{"formula": "initially clean Mo(110) with 1.2 N atoms added per nm²", "case": "recoil ejection of Mo from the surface, Mo kicked along the outward surface normal, bonded to the surface by 10 Mo-Mo and 1 Mo-N bonds, 1.10 Å beneath the topmost atom, 0.84 nm² supercell, T = 0 K", "xc": "r2SCAN molecular dynamics", "remark": "not checked against measurements", "outward kinetic energy left to the Mo once it has escaped (estimated after a recoil of 9.643 eV) [eV]": 0.23, "outward kinetic energy left to the Mo once it has escaped (estimated after a recoil of 10.32 eV) [eV]": 1.23}